{"formula": "WHfO4", "sg": "#109", "case": "(1 0 0) facet, 10.2 Å thick", "xc": "r2SCAN meta-GGA", "nearest-neighbor distance averaged over all atoms [Å]": 1.953, "geometric slab thickness excluding atomic radii [Å]": 9.443, "minimum interatomic distance [Å]": 1.810}
{"formula": "ordered Cd0.4Hg0.6S0.6Se0.4", "sg": "#44", "case": "(0 1 0) facet, 6.3 Å thick", "xc": "r2SCAN meta-GGA", "ionisation energy [eV]": 5.60}
{"formula": "RhRuTe4", "sg": "#14", "case": "(0 1 0) facet, 12.8 Å thick", "xc": "r2SCAN+rVV10", "remark": "doubtful: it includes the strain energy of another functional's geometry", "surface formation energy [J/m²]": 0.85}
{"formula": "Zn2Au2Ba3P4", "sg": "#164", "case": "P_{Au}[0], relative to the pure elements, supercell of 33 atoms", "xc": "OFR2", "remark": "doubtful: it includes the strain energy of another functional's geometry", "formation energy [eV]": 1.07}
{"formula": "hexagonal ZrO", "sg": "P-62m", "case": "(10-10) surface, 7.6 Å film", "xc": "MACE-MPA-0 (machine-learned potential)", "surface formation energy [J/m²]": 0.89}
{"formula": "Sc4RhPd2In", "sg": "R-3m", "xc": "r2SCAN meta-GGA", "cell length a [Å]": 4.731, "lattice parameter c [Å]": 23.11}
{"formula": "MoNb4HfN6", "sg": "#146", "case": "Bi_{Hf}, substitution level 1/4", "xc": "DFT (PBEsol)", "substitutional energy [eV]": 7.83}
{"formula": "AlZnNi4", "sg": "#12", "case": "Co_{Ni} (next to 3 Al, 7 Ni and 2 Zn), substitution level 1/24", "xc": "r2SCAN meta-GGA", "cell length a [Å]": 8.398, "lattice constant b [Å]": 2.596, "lattice parameter c [Å]": 6.786, "avg. dopant–NN distance (12 neighbors) [Å]": 2.522, "ΔV_atom/V_atom [%]": 0.329}
{"formula": "V3Mo2Pd", "sg": "P4/mmm", "xc": "DFT (PBEsol)", "K0 [GPa]": 226}
{"formula": "AlPt2ScCa", "sg": "#119", "case": "(1 0 0) facet, 6.2 Å thick", "xc": "r2SCAN meta-GGA", "surface formation energy [J/m²]": 1.21}
{"formula": "NiPd2Te4", "sg": "#12", "xc": "r2SCAN meta-GGA", "cell length a [Å]": 12.91, "lattice constant b [Å]": 4.112, "lattice parameter c [Å]": 6.975}
{"formula": "SrGe2P2", "sg": "R-3m", "case": "sheet, 1 layer", "xc": "rVV10", "cleaving energy [J/m²]": 0.73}